{"formula": "Ti2TaC3", "sg": "P-3m1", "xc": "r2SCAN meta-GGA", "lowest principal value of ρe-ph at 300 K from the r2SCAN functional [μΩ cm]": 15.01, "resistivity anisotropy ρ_max/ρ_min (r2SCAN)": 1.13, "phonon-limited resistivity at 77 K from the Ziman formula (r2SCAN) [μΩ cm]": 1.25, "phonon-limited (1/ρ)(dρ/dT) at T = 300 K from r2SCAN [% per K]": 0.483, "Drude relaxation time at 300 K (r2SCAN) [fs]": 10.1, "plasma energy ħω_p (r2SCAN) [eV]": 5.47}
{"formula": "MoTc2Si", "sg": "P4/mmm", "xc": "r2SCAN meta-GGA", "lowest principal value of ρe-ph at 300 K from the r2SCAN functional [μΩ cm]": 20.18, "resistivity anisotropy ρ_max/ρ_min (r2SCAN)": 2.68, "phonon-limited resistivity at 77 K from the Ziman formula (r2SCAN) [μΩ cm]": 3.65, "phonon-limited (1/ρ)(dρ/dT) at T = 300 K from r2SCAN [% per K]": 0.368, "Drude relaxation time at 300 K (r2SCAN) [fs]": 6.0, "plasma energy ħω_p (r2SCAN) [eV]": 5.63}
{"formula": "Nb3Mo2Tc3", "sg": "Pmmm", "xc": "r2SCAN meta-GGA", "lowest principal value of ρe-ph at 300 K from the r2SCAN functional [μΩ cm]": 5.73, "resistivity anisotropy ρ_max/ρ_min (r2SCAN)": 1.19, "phonon-limited electrical resistivity at 77 K from the Ziman formula [μΩ cm]": 0.67, "phonon-limited (1/ρ)(dρ/dT) at T = 300 K from r2SCAN [% per K]": 0.380, "Drude relaxation time at 300 K (r2SCAN) [fs]": 24.2, "plasma energy ħω_p (r2SCAN) [eV]": 5.78}
{"formula": "MgSn3Sb4", "sg": "Pm-3m", "xc": "r2SCAN meta-GGA", "lowest principal value of ρe-ph at 300 K from the r2SCAN functional [μΩ cm]": 49.78, "resistivity anisotropy ρ_max/ρ_min (r2SCAN)": 1.00, "phonon-limited resistivity at 77 K from the Ziman formula (r2SCAN) [μΩ cm]": 11.11, "phonon-limited (1/ρ)(dρ/dT) at T = 300 K from r2SCAN [% per K]": 0.341, "Drude relaxation time at 300 K (r2SCAN) [fs]": 3.2, "plasma energy ħω_p (r2SCAN) [eV]": 5.58}
{"formula": "Hf3Ti2SnB8", "sg": "P3m1", "xc": "r2SCAN meta-GGA", "lowest principal value of ρe-ph at 300 K from the r2SCAN functional [μΩ cm]": 8.65, "resistivity anisotropy ρ_max/ρ_min (r2SCAN)": 2.19, "phonon-limited resistivity at 77 K from the Ziman formula (r2SCAN) [μΩ cm]": 1.11, "phonon-limited (1/ρ)(dρ/dT) at T = 300 K from r2SCAN [% per K]": 0.445, "Drude relaxation time at 300 K (r2SCAN) [fs]": 33.7, "plasma energy ħω_p (r2SCAN) [eV]": 3.71}
{"formula": "TaPd4", "sg": "I4/m", "xc": "r2SCAN meta-GGA", "lowest principal value of ρe-ph at 300 K from the r2SCAN functional [μΩ cm]": 32.52, "resistivity anisotropy ρ_max/ρ_min (r2SCAN)": 1.06, "phonon-limited resistivity at 77 K from the Ziman formula (r2SCAN) [μΩ cm]": 5.85, "phonon-limited (1/ρ)(dρ/dT) at T = 300 K from r2SCAN [% per K]": 0.355, "Drude relaxation time at 300 K (r2SCAN) [fs]": 11.2, "plasma energy ħω_p (r2SCAN) [eV]": 3.59}
{"formula": "Ti2Be2C3", "sg": "P-3m1", "xc": "r2SCAN meta-GGA", "lowest principal value of ρe-ph at 300 K from the r2SCAN functional [μΩ cm]": 12.14}
{"formula": "TiNb2B4", "sg": "Immm", "xc": "r2SCAN meta-GGA", "lowest principal value of ρe-ph at 300 K from the r2SCAN functional [μΩ cm]": 8.23, "resistivity anisotropy ρ_max/ρ_min (r2SCAN)": 1.28, "phonon-limited resistivity at 77 K from the Ziman formula (r2SCAN) [μΩ cm]": 0.48, "phonon-limited (1/ρ)(dρ/dT) at T = 300 K from r2SCAN [% per K]": 0.489, "Drude relaxation time at 300 K (r2SCAN) [fs]": 28.1, "plasma energy ħω_p (r2SCAN) [eV]": 4.26}